Cd3 Ir1 O6 (space group Ia$\bar{3}$, #206), element: O, hole: whole / r2SCAN, with a whole hole / energy of the first inflection in the oxygen K-edge XANES in the full core-hole (FCH) approximation: 528.2 eV / photon energy of the first O K-edge NEXAFS peak (FCH): 528.6 eV / X-ray absorption cross section at the first maximum of the oxygen K edge in the full-core-hole approximation: 0.285 Mb / energy of the strongest O K-edge peak (full core hole): 533.9 eV
Be1 O3 W1 (space group P2$_1$/c, #14), element: O, hole: whole / r2SCAN, with a whole hole / energy of the first inflection in the oxygen K-edge XANES in the full core-hole (FCH) approximation: 531.0 eV / photon energy of the first O K-edge NEXAFS peak (FCH): 535.1 eV / X-ray absorption cross section at the first maximum of the oxygen K edge in the full-core-hole approximation: 0.693 Mb / energy of the strongest O K-edge peak (full core hole): 539.6 eV